First-principles data

r²SCAN+rVV10 on rescaled rev-vdW-DF2 geometries gives one Ga-for-Al substitution 5.7 Å deep in NiAl(100) with Al termination (remark: the same calculation in rev-vdW-DF2 missed its lab check on pure metals; the clean slab may be magnetic) a ΔE for host + GaH3(g) → host with Ga in place of one Al + 3/2 H2(g) + Al(s) of -0.97 eV.